{"formula": "orthorhombic CaYCo2Al", "sg": "Imm2", "xc": "DFT (PBEsol)", "bulk modulus [GPa]": 86}
{"formula": "orthorhombic CaAuO2", "sg": "Cmmm", "xc": "SevenNet-0 (machine-learned potential)", "bulk modulus [GPa]": 96}
{"formula": "monoclinic BaYLiS3", "sg": "P2_1/m", "xc": "MACE-MPA-0 (machine-learned potential)", "bulk modulus [GPa]": 46}
{"formula": "orthorhombic Mg2Cd2ZnS5", "sg": "Imm2", "xc": "DFT (PBEsol)", "bulk modulus [GPa]": 63}
{"formula": "rhombohedral Ti4Mo", "sg": "R-3m", "xc": "EAM (force field)", "bulk modulus [GPa]": 126}
{"formula": "tetragonal Ga4AlAs5", "sg": "I-4", "xc": "DFT-LDA", "bulk modulus [GPa]": 74}
{"formula": "hexagonal LuCuO2", "sg": "P6_3/mmc", "xc": "DFT (PBEsol)", "bulk modulus [GPa]": 134}
{"formula": "trigonal Hf2Au4Cd3", "sg": "P-3m1", "xc": "DFT (PBEsol)", "bulk modulus [GPa]": 132}
{"formula": "rhombohedral In3Ga4N4As3", "sg": "R3m", "xc": "SevenNet-l3i5 (machine-learned potential)", "bulk modulus [GPa]": 84}
{"formula": "MgAs2O6", "sg": "P-31m", "xc": "HSE06 hybrid DFT", "bulk modulus [GPa]": 155}
{"formula": "rhombohedral Ag2ZrCl6", "sg": "R-3", "xc": "PET-MAD-S 1.6+D3(BJ) (machine-learned potential)", "bulk modulus [GPa]": 21}
{"formula": "Ruddlesden-Popper Ba2SnO4", "xc": "r2SCAN meta-GGA", "bulk modulus [GPa]": 110}
{"formula": "tetragonal Ni3Ag2Cu2", "sg": "I4mm", "xc": "SevenNet-l3i5 (machine-learned potential)", "bulk modulus [GPa]": 138}
{"formula": "TaWMo2C4", "sg": "P3m1", "xc": "MACE-MPA-0 (machine-learned potential)", "bulk modulus [GPa]": 390}
{"formula": "monoclinic Ni4Co4Si3Ge", "sg": "Pm", "xc": "PET-OMat-S (machine-learned potential)", "bulk modulus [GPa]": 200}
{"formula": "TaW5", "sg": "C2/m", "xc": "HSE06 hybrid DFT", "bulk modulus [GPa]": 308}
{"formula": "tetragonal Hf2Ir2Co2InAl", "sg": "P-4m2", "xc": "PET-OMat-S (machine-learned potential)", "bulk modulus [GPa]": 178}
{"formula": "rhombohedral SnSi5", "sg": "R32", "case": "lattice parameters set to GeSi5 values", "xc": "GFN1-xTB (tight binding)", "bulk modulus [GPa]": 96}
{"formula": "rhombohedral CdZn7Te8", "sg": "R3m", "xc": "MACE-MPA-0 (machine-learned potential)", "bulk modulus [GPa]": 44}
{"formula": "cubic Ta", "sg": "Fd-3m", "expt.": "Ta (bcc, Im-3m): bulk modulus 196.3 GPa (polycrystal, 298 K)", "xc": "DFT (PBEsol)", "bulk modulus [GPa]": 209}
{"formula": "orthorhombic ScTa5", "sg": "Cmmm", "case": "at 1 GPa", "xc": "DFT (PBEsol)", "bulk modulus [GPa]": 167}
{"formula": "rhombohedral AlTi2NbN4", "sg": "R3m", "xc": "SevenNet-0 (machine-learned potential)", "bulk modulus [GPa]": 278}
{"formula": "rhombohedral Pb4MgSe3Te2", "sg": "R-3m", "xc": "PET-OMat-S (machine-learned potential)", "bulk modulus [GPa]": 44}
{"formula": "tetragonal NbRuCu", "sg": "I4mm", "xc": "MACE-MPA-0 (machine-learned potential)", "bulk modulus [GPa]": 175}
{"formula": "tetragonal RuCo6Ni", "sg": "P4/mmm", "xc": "SevenNet-0 (machine-learned potential)", "bulk modulus [GPa]": 193}
{"formula": "tetragonal TiFeGa", "sg": "I4mm", "case": "lattice parameters set to VFeGa values", "xc": "HSEsol", "bulk modulus [GPa]": 264}
{"formula": "rhombohedral Ca2ZnSeO6", "sg": "R3", "case": "lattice parameters set to Ca2ZnWO6 values", "xc": "DFT (PBEsol)", "bulk modulus [GPa]": 53}
{"formula": "monoclinic Y2SSe2", "sg": "C2/m", "xc": "PET-MAD-S 1.6 (machine-learned potential)", "bulk modulus [GPa]": 45}
{"formula": "orthorhombic TaMoRuNi5", "sg": "Pmm2", "xc": "SevenNet-0 (machine-learned potential)", "bulk modulus [GPa]": 229}
{"formula": "trigonal Mg2SnTe3", "sg": "P-3m1", "xc": "r2SCAN meta-GGA", "bulk modulus [GPa]": 48}
{"formula": "cubic UPtSn", "sg": "F-43m", "xc": "MACE-MPA-0 (machine-learned potential)", "bulk modulus [GPa]": 102}
{"formula": "orthorhombic Pd2Pt6Ga", "sg": "Imm2", "xc": "PET-MAD-S 1.6 (machine-learned potential)", "bulk modulus [GPa]": 204}